DFT results

When ordered Cd0.75Mg0.25S0.25Te0.75 in R3m, No. 160 is calculated with GGA-PBEsol, the harmonic average of the effective mass of holes over crystal directions is 0.190 m_0, the G_VRH is 13.59 GPa, the Hill Young's modulus E_H is 36.86 GPa, the C11 is 64.65 GPa and the C12 is 32.65 GPa. We ran r²SCAN+rVV10 on CsRbSn2O3 in R-3m, No. 166 and found that its harmonic average of the effective mass of holes over crystal directions is 0.239 m_0. When Ga2Se5 in I4/m is calculated with r²SCAN (remark: doubtful), the harmonic average of the effective mass of holes over crystal directions is 0.655 m_0. We ran GGA-PBEsol on SrAs2Sc2O7 in R32, No. 155 and found that its harmonic average of the effective mass of holes over crystal directions is 2.081 m_0, its G_VRH is 12.57 GPa, its Hill Young's modulus E_H is 34.75 GPa, its C11 is 97.14 GPa and its C12 is 60.46 GPa. When Cd3MgS3Te in P3m1 is calculated with r²SCAN, the harmonic average of the effective mass of holes over crystal directions is 0.339 m_0. We ran AK13 on Li2AcBSeS3 in Cm, No. 8 and found that its harmonic average of the effective mass of holes over crystal directions is 0.965 m_0. We ran LDA on LuInB2O6 in R-3, No. 148 and found that its harmonic average of the effective mass of holes over crystal directions is 1.457 m_0. When LiZrPtGa in F-43m is calculated with HLE16 (remark: doubtful), the harmonic average of the effective mass of holes over crystal directions is 0.856 m_0. We ran SOGGA on Sr2AuP in Fm-3m, No. 225 and found that its harmonic average of the effective mass of holes over crystal directions is 0.142 m_0, its G_VRH is 32.06 GPa, its Hill Young's modulus E_H is 79.78 GPa, its C11 is 109.0 GPa and its C12 is 23.49 GPa. When LaSeCl in Pmmn, No. 59 is calculated with LDA (remark: doubtful), the harmonic average of the effective mass of holes over crystal directions is 0.592 m_0. When ordered In0.2Al0.8P0.6As0.4 in I-4m2, No. 119 is calculated with r²SCAN, the harmonic average of the effective mass of holes over crystal directions is 0.337 m_0. When AuSnAs in R3m is calculated with HLE16, the harmonic average of the effective mass of holes over crystal directions is 0.166 m_0.